The point defect Mn_Si in diamond cubic silicon (charge -2, spin 5/2, about Td symmetry) was studied in PBEsol on HSE06 geometries, where its total manganese spin population equals 3.79 electrons and its total silicon spin population equals 1.21 electrons.